Simulation summary

formula; case; theory; remark; Bader charge q of the hafnium atom [e]; sum of the Bader charges of the ligands [e]; outward shift of the Hf atom [Å]; bond length from the Hf atom to its nearest bonded surface atom [Å]; number of surface atoms still bonded to the Hf atom
bare amorphous HfO2; "top Hf atom (originally bonded to 5 O) carrying 1 acnac (the surface has 1 H on its O atoms; acnac = 4-iminopent-2-en-2-olate), 1.19 nm² cell"; r2SCAN+rVV10; one patch of a glass that a learned potential made; 2.73; -0.62; 0.36; 2.09; 5